Relaxed structures from a DFT study of these cases:
- H2 adsorbed on a full inhibitor layer of ethanol (bound by EtOH → C2H5O* + ½ H2; 5.4 per nm²) on bare Co(0001)
- the reaction C2H5O* + H2 → EtOH + H* at a full inhibitor layer of ethanol (bound by EtOH → C2H5O* + ½ H2; 5.4 per nm²) on bare Co(0001)

They can include metastable forms and reference structures, such as a clean host or a free molecule. Learned potentials proposed many of the starting structures, and made any amorphous part.

A slab (C14Co112H36O7, net moment 202.6 μB), relaxed in r2SCAN+rVV10 with the first 56 atoms held:
169
Lattice="13.0347 0 0 -6.5174 11.2884 0 0 0 27.5" pbc="T T F"
Co 3.724 0.538 6
Co 10.242 0.538 6
Co -0.466 1.344 6
Co 6.052 1.344 6
Co 1.862 2.15 6
Co 8.38 2.15 6
Co 4.19 2.956 6
Co 10.707 2.956 6
Co 0 3.763 6
Co 6.517 3.763 6
Co 2.328 4.569 6
Co 8.845 4.569 6
Co -1.862 5.375 6
Co 4.655 5.375 6
Co 0.466 6.182 6
Co 6.983 6.182 6
Co -3.724 6.988 6
Co 2.793 6.988 6
Co -1.397 7.794 6
Co 5.121 7.794 6
Co 0.931 8.601 6
Co 7.448 8.601 6
Co -3.259 9.407 6
Co 3.259 9.407 6
Co -0.931 10.213 6
Co 5.586 10.213 6
Co -5.121 11.02 6
Co 1.397 11.02 6
Co 5.121 0.269 8.001
Co 11.638 0.269 8.001
Co 0.931 1.075 8.001
Co 7.448 1.075 8.001
Co 3.259 1.881 8.001
Co 9.776 1.881 8.001
Co -0.931 2.688 8.001
Co 5.586 2.688 8.001
Co 1.397 3.494 8.001
Co 7.914 3.494 8.001
Co 3.724 4.3 8.001
Co 10.242 4.3 8.001
Co -0.466 5.107 8.001
Co 6.052 5.107 8.001
Co 1.862 5.913 8.001
Co 8.38 5.913 8.001
Co -2.328 6.719 8.001
Co 4.19 6.719 8.001
Co 0 7.526 8.001
Co 6.517 7.526 8.001
Co -4.19 8.332 8.001
Co 2.328 8.332 8.001
Co -1.862 9.138 8.001
Co 4.655 9.138 8.001
Co 0.466 9.945 8.001
Co 6.983 9.945 8.001
Co -3.724 10.751 8.001
Co 2.793 10.751 8.001
Co 10.25 0.549 10.049
Co -0.446 1.341 10.04
Co 0.026 3.789 10.041
Co 4.662 5.395 10.043
Co 0.457 6.195 10.029
Co 6.998 6.189 10.047
Co 0.952 8.606 10.022
Co -0.918 10.221 10.029
Co 1.418 11.041 10.043
Co 3.715 0.561 10.053
Co 6.063 1.347 10.068
Co 8.396 2.148 10.114
Co 1.867 2.157 10.1
Co 4.21 2.963 10.068
Co 10.719 2.965 10.054
Co 6.539 3.785 10.079
Co 2.344 4.571 10.068
Co 8.854 4.567 10.058
Co -1.852 5.382 10.071
Co -3.706 6.986 10.053
Co 2.812 7.005 10.062
Co -1.399 7.806 10.05
Co 5.136 7.789 10.117
Co 7.46 8.603 10.054
Co -3.248 9.427 10.053
Co 3.278 9.43 10.099
Co 5.592 10.207 10.056
Co -5.104 11.022 10.076
Co -0.862 2.703 11.916
Co 1.818 5.927 11.914
Co 0.021 7.576 11.937
Co -4.143 8.33 11.926
Co 0.482 9.957 11.94
Co 5.094 0.244 11.972
Co 11.644 0.252 11.971
Co 0.898 1.097 12.029
Co 3.305 1.918 12.039
Co 5.632 2.701 12.007
Co 10.224 4.279 12.033
Co -0.41 5.116 12.041
Co 5.975 5.121 12.017
Co 8.401 5.893 11.987
Co -2.318 6.783 12.03
Co 6.563 7.582 12.044
Co 2.31 8.365 12.045
Co -1.835 9.146 12.004
Co 6.956 9.907 12.027
Co 2.734 10.765 12.044
Co 7.404 1.059 12.057
Co 9.845 1.951 12.053
Co 1.408 3.5 12.093
Co 7.948 3.468 12.06
Co 3.736 4.325 12.057
Co 4.125 6.72 12.08
Co 4.677 9.108 12.065
Co -3.68 10.75 12.075
H -2.266 10.463 13.054
O 10.287 0.533 13.406
O -1.852 5.408 13.377
O 7.02 6.152 13.377
O -5.159 11.022 13.403
O 6.946 2.422 13.464
O 2.827 3.226 13.468
O 3.653 8.122 13.476
C 10.787 0.43 14.734
H 5.086 0.922 14.723
H 1.546 7.001 14.733
H 11.596 1.164 14.844
C 6.62 2.425 14.85
C -1.865 5.535 14.795
C 7.317 5.973 14.757
C 3.261 8.289 14.836
H -4.064 9.04 14.837
C -5.039 10.956 14.817
C 2.866 3.236 14.892
H 7.757 4.976 14.878
H 2.663 9.206 14.9
H 4.711 10.72 14.852
H 5.922 3.251 15.033
H 8.075 6.711 15.041
H 7.205 8.969 14.975
H 2.373 0.234 15.107
H 6.692 0.282 15.055
H 0.833 2.594 15.133
H -1.393 3.47 15.149
H 9.913 3.829 15.106
H 1.044 4.348 15.121
H -0.894 5.935 15.109
H -2.631 6.272 15.063
H 3.318 2.297 15.231
H 3.524 4.053 15.211
H 3.043 6.185 15.209
H 0.605 0.158 15.261
C 6.012 1.109 15.273
H 5.301 5.436 15.254
C 2.463 7.102 15.322
C -4.938 9.523 15.285
H 7.535 2.631 15.417
C -2.15 4.2 15.441
H 4.163 8.433 15.442
C 1.481 3.408 15.467
H 5.684 7.139 15.516
C 6.075 6.125 15.6
H 2.365 11.262 15.631
H 9.32 1.687 15.666
C 9.708 0.674 15.761
H 5.792 1.117 16.344
H 2.195 7.226 16.375
H -4.849 9.478 16.373
H -2.156 4.289 16.531
H 1.514 3.411 16.56
H 6.293 5.917 16.65
H 10.114 0.552 16.768
